First-principles data

HSE06 run on diamond cubic silicon (Fd-3m), C_i center, charge +1, spin 1/2, about C2v symmetry, nucleus: Si with 4 Si at 2.34 to 2.36 Å, 5.32 Å from the atom with the most spin, mean of 4 alike (remark: the isotropic part lacks core polarization) finished: ²⁹Si A-tensor principal component of least magnitude = -6.28 MHz, intermediate-magnitude principal value of the ²⁹Si hyperfine tensor = -6.62 MHz, largest-magnitude principal value of the ²⁹Si hyperfine tensor = -10.7 MHz